Calculated properties

1. Gd1 Ir1 O6 Sr2 (R-3): PBE+U energy of formation -2.73 eV per atom
2. Au2 Fe1 Ni4 (R-3m): PBE energy of formation 0.20 eV per atom
3. ZrFeH2 (Cmcm): PBE energy of formation -0.26 eV per atom
4. ordered CoGe₀.₅Si₀.₅ (Pmn2₁): PET-OMat-S (machine-learned potential) energy of formation -0.35 eV per atom
5. K2 O7 Si2 Sr2 (P-3): PBE energy of formation -2.54 eV per atom
6. Al1 Ga1 O3 (R-3): r2SCAN (remark: doubtful: it includes the strain energy of another functional's geometry) energy of formation -2.73 eV per atom
7. beta-Y₂Si₂O₇ (C2/m): TPSS (remark: doubtful: it includes the strain energy of another functional's geometry) energy of formation -3.32 eV per atom
8. Ge2 Ni1 Si2 V1 (F222): PBEsol (remark: doubtful: it includes the strain energy of another functional's geometry) energy of formation -0.07 eV per atom